DFT results

Within mBEEF, a neutral As_Sb center (site 3 of 5) in In7PAsSb5 (P1) (28-atom cell, chemical potentials of the pure elements) (remark: doubtful: it includes the strain energy of another functional's geometry) is found to have a formation energy of -0.20 eV.
A neutral V_Pb center (site 1 of 2) in PtNiPb2O6 (R3) (40-atom cell, chemical potentials of the pure elements) was studied in r2SCAN (remark: not the ground state), where its formation energy equals 3.48 eV.
A neutral V_Li center in Cs2LiPO4 (Cmc2_1) (32-atom cell, chemical potentials of the pure elements) was studied in r2SCAN+rVV10 (remark: doubtful: it includes the strain energy of another functional's geometry), where its formation energy equals 4.99 eV.
A neutral V_Se center in CdHg3Se3Te (R3m) (32-atom cell, chemical potentials of the pure elements) was studied in r2SCAN, where its formation energy equals 1.50 eV.